First-principles data

Crystal  System  Theory  Remark  BE(Si 2p3/2) relative to E_vac of the surface prior to adsorption (single-line experimental calibration) [eV]  E_B(Si 2p3/2) − E_B(substrate Si 2p3/2) [eV]
(NH2 + H)/Si(100)-(2×1) (one pair per dimer, all NH2 on one side of the row)  surface Si atom (bonded to 3 Si, and to Si of the adsorbate; 1.7 Å below the adsorbate-free surface's top heavy atom) beside reacted Si2H6 (split into H5NSi (with NH2 from the slab, with no bond to the surface) and SiH3 (on Si)), coverage 0.85 per nm²  HSE06 ΔSCF on r2SCAN+rVV10 geometries  its lab check passed, but had no case like this; other products may be lower  103.52  0.16